Q: What does DFT-r2SCAN give for an In atom (with a share of the trapped electrons; neighbours O at 2.13, 2.14, 2.16, 2.31 and 2.61 Å; nearest metal In at 2.96 Å; 3.09 Å from the defect) at interstitial H (charge -1; as a hydroxyl; nearest metals In at 2.4 Å, In at 2.5 Å, Ga at 2.8 Å, In at 2.9 Å and In at 3.0 Å) in amorphous In-Ga oxide (In:Ga = 1:1) (remark: a learned potential made the glass; it may ionize in a larger cell; metals trap two of the electrons, and in HSE06 such forms are almost never as stable as charge +1; includes a lasting rearrangement of the glass)?
A: The defect-induced increase in the s-electron population of the atom's sphere is 0.07.

Task: estimate the r2SCAN+rVV10 result for the reaction TiCl4 → TiCl3* + Cl* on clean TiN (100) facet (1.16 nm² cell) (remark: a structure isn't fully relaxed).
Answer: dTS(Ti–Cl) of the bond cleaved in the reaction 3.87 angstrom, lower limit of the transition-state imaginary frequency 74 1/cm and zero-point correction to the activation energy measured from the separated reactants 0.02 eV

Q: What does PBE0-D3(BJ)//ωB97X-D3(BJ) give for the reaction SiClBrI(g) + e⁻ → SiClBr(g) + I⁻(g) (remark: not checked against measurements)?
A: The Eth (thermochemical, 0 K) is -1.33 eV.

Task: estimate the PBEsol on r2SCAN geometries result for Cu interstitial in a-MgAl2O4 (charge 0, mean over cells' lowest sites) (remark: not checked against measurements; a learned potential made the glass).
Answer: E_sol (ref. bulk Cu) 2.69 eV and E_sol (ref. free Cu atom) -1.38 eV

Q: What does scalar-relativistic MP2 give for a pair of neutral Pd and Os atoms in vacuum (lowest electronic state found, spin-unrestricted) (remark: unlike r2SCAN's)?
A: The difference between the numbers of majority- and minority-spin electrons at 1.4 Å is 0.00, the difference between the numbers of majority- and minority-spin electrons at 1.5 Å is 0.00 and the difference between the numbers of majority- and minority-spin electrons at 1.6 Å is 0.00.

Q: What does r2SCAN with HSE06 band edges give for a Zn-for-Ga substitution in β-gallium oxide (space group C2/m) (on the 4i site with 4 O neighbours at a mean 1.85 Å, in the growth that favours it most, with chemical potentials relative to the elements of -2.56 eV for Zn and -3.57 eV for Ga) (remark: not checked against measurements)?
A: The energy of formation for net charge -1 with the electron chemical potential at the VBM is 3.56 eV and the defect formation energy with EF halfway between the VBM and CBM is 1.46 eV.

Task: estimate the r2SCAN+rVV10 result for polar Pca2₁ ZrO2 containing Sr on 3.12% of cation sites together with compensating O-site vacancies on 1.56% of O sites ((001) film at +3% biaxial strain, one quasi-random Zr31SrO63 cell, single domain, axis 1 the long one and 3 along the polarization as counted from fluorite) (remark: not checked against measurements).
Answer: effective piezoelectric coefficient d33,f of a clamped film along the film normal -8.78 pm/V

Task: estimate the DFT-PBEsol result for antipolar orthorhombic (Pbca) Hf0.5Zr0.5O2 with Ca on 3.12% of the cation sites and compensating vacancies on 1.56% of the O sites (clamped to the polar phase's (111) plane at -2% biaxial strain, in its own lowest orientation, one quasi-random Zr16Hf15CaO63 cell) (remark: not checked against measurements).
Answer: computed VBM–CBM gap (counting any defect levels) 3.85 eV

Q: What does r2SCAN+rVV10 on rescaled r2SCAN geometries give for O bound to the Pt vacancy in PtAl2 (platinum dialuminide) (space group Fm-3m) (remark: not checked against measurements; a lower, broken-up form of the interstitial isn't counted)?
A: The log₁₀(N_vac/N_host) for a trapped O fraction of 0.5 at T = 100 °C is -33.6, the log₁₀(N_vac/N_host) for a trapped O fraction of 0.5 at T = 400 °C is -18.9 and the log₁₀(N_vac/N_host) for a trapped O fraction of 0.5 at T = 800 °C is -12.1.

Q: What does HSE06-D3(BJ)//r2SCAN+rVV10 give for the etch step (*O)3SiF + CH3F(g) → (*O)2SiF2 + *OCH3 (CH3F breaking the Si-O back bond) on (101)-oriented SiO2 in the alpha-cristobalite phase with 4.9 surface F atoms per nm² (1.63 nm² cell) (remark: r2SCAN+rVV10 missed its lab check on barriers)?
A: The activation barrier relative to the adsorbed reactants is 2.92 eV, the barrier height relative to the separated reactants is 2.69 eV, the energy barrier for the reverse reaction is 2.43 eV and the effective activation energy Ea,eff (greatest rise from any state to any later state) is 2.92 eV.

Task: estimate the PBE0-D3(BJ)/SMD//B3LYP-D4 with no outer waters result for the aqueous equilibrium [Cu(H2O)4]⁺ + C7H6N2 ⇌ [Cu(C7H6N2)(H2O)2]⁺ + 2 H2O (ligand, in any protonation state: benzimidazole) (remark: the same calculation in ωB97M-V/SMD missed its lab check; the method's mean absolute error on like measurements is 8.8 log units).
Answer: log₁₀ K_bind (25 °C) 8.1

Q: What does PBEsol ΔSCF on r2SCAN+rVV10 geometries give for a surface Ru atom (bonded to 9 Ru, and to O of the adsorbate; 1.2 Å below the adsorbate-free surface's top heavy atom; one of 3 alike) beside reacted MeSO3H (split into CH3O3S (on Ru) and H (on O)) on Ru(0001)-p(2×2)-O (θ = 1/4, hcp sites) (coverage 0.99 per nm²) (remark: its lab check passed, but had no case like this; other products may be lower)?
A: The ruthenium 3d5/2 electron binding energy below the Fermi level after calibration against a single experimental peak is 279.93 eV and the ΔBE(Ru 3d5/2) vs. the substrate peak is -0.06 eV.

Task: estimate the rev-vdW-DF2 result for delta-Pd2Al3.
Answer: ω_max (no LO–TO splitting) 362 1/cm, phonon zero-point energy 0.038 eV atom⁻¹ and vibrational entropy S_vib(298 K), per mol f.u. 144.6 J/(mol K)

Task: estimate the r2SCAN+SOC + Boltzmann transport with a constant mean free path result for BaAl2Si2 (space group I4/mmm) (r2SCAN structure) (remark: the same calculation in r2SCAN missed its lab check; a component's sign depends on the scattering that is assumed).
Answer: ordinary RH (B ∥ a, B → 0, 295 K) 13.6 ×10⁻¹⁰ m³/C, ordinary weak-field Hall coefficient at 295 K with the field along the c axis (negative for electron-like carriers) 0.183 ×10⁻¹⁰ m³/C and direction-averaged ordinary low-field Hall coefficient RH at 295 K (negative for electrons) 9.13 ×10⁻¹⁰ m³/C

Q: What does DFT-PBEsol give for N on an interstitial site at the 90° (edge) 1/2⟨111⟩ dislocation in W (tungsten) (space group Im-3m) (Burgers vector 1/2⟨111⟩, line along ⟨112⟩, glide plane (110), one defect per 7.7 Å of line)?
A: The distance between N and its closest neighboring atom at the core is 2.05 angstrom, the Löwdin charge on N at the dislocation core is -0.64 e, the distance r from the core center, most stable site is 2.4 angstrom and the ΔV/V (Voronoi) of its most favorable site in the clean core is 11.0 %.

Q: What does r2SCAN+rVV10 give for monoclinic (P21/c) Hf0.5Zr0.5O2 where Y and Ga occupy 6.25% and 6.25% of the cation sites and compensating vacancies occupy 3.12% of the O sites (stress-free, one quasi-random Hf14Zr14Y2Ga2O62 cell)?
A: The CN_eff(Y) is 6.7, the mean bond length around Y is 2.271 angstrom, the CN_eff(Hf) is 6.5, the mean bond length around Hf is 2.115 angstrom, the CN_eff(Zr) is 6.6 and the mean bond length around Zr is 2.138 angstrom.